First-principles data

Within r²SCAN+rVV10, Sr4Ti3O10 in the Ruddlesden-Popper structure (epitaxial (001) film, +0.5% in-plane biaxial strain, I4/mmm symmetry) (remark: not checked against measurements) is found to have a calculated band gap E_g of 2.26 eV.
the gas-phase dissociative electron attachment e⁻ + GeMe2(tBu) → GeMe(tBu) + CH3⁻ was studied in PBE0-D3(BJ)//ωB97X-D3(BJ) (remark: not checked against measurements), where its thermochemical threshold E_th(0 K) equals 2.26 eV.
a free-standing (111) film of 2 cation layers cut from polar orthorhombic (Pca21) Hf0.5Zr0.5O2 (polar axis c, Hf and Zr in alternate planes, in-plane lattice relaxed, with areas as cut, bare, faces named by its polarization as cut) was studied in one-shot HSE06 on r²SCAN+rVV10 orbitals and geometries (remark: not checked against measurements; the film left that phase as it relaxed, and what it became depends on the search), where its surface excess energy per unit area relative to the parent crystal, averaged over both sides equals 0.835 J m-2 and its ΔE vs. bulk monoclinic (P21/c) equals 657.4 meV per cation.
the gas-phase dissociative electron attachment e⁻ + ZrCl(NMe2)2 → Zr(NMe2)2 + Cl⁻ was studied in ωB97M-V//ωB97X-D3(BJ) (remark: not checked against measurements; a ground state's spin is unsure; spin-contaminated), where its thermochemical threshold E_th(0 K) equals 1.87 eV.